r2SCAN meta-GGA run on La2MgIn3 [No. 69] finished: number of 5p electrons per indium atom in filled states = 2.3, occupied In 5p band center relative to the Fermi level = -1.95 eV